{"compound": "Al₃PdSr₂", "space_group": "P6̄m2, no. 187", "method": "DFT-PBEsol", "elastic stiffness coefficient c33 [GPa]": 40.23, "elastic stiffness coefficient c44 [GPa]": 26.24, "highest Γ-point phonon frequency of the simulation cell [cm^-1]": 381.2, "Hill-averaged Poisson ratio": 0.288, "aggregate compressional wave velocity VP [km/s]": 4.399, "polycrystalline transverse sound velocity [km/s]": 2.400}
{"compound": "AgAlGa₄Te₈", "space_group": "P4̄2m, no. 111", "method": "DFT-PBEsol", "elastic stiffness coefficient c33 [GPa]": 43.56, "elastic stiffness coefficient c44 [GPa]": 19.32, "Hill-averaged Poisson ratio": 0.281, "aggregate compressional wave velocity VP [km/s]": 3.160, "polycrystalline transverse sound velocity [km/s]": 1.745, "Debye temperature (elastic) [K]": 186.0}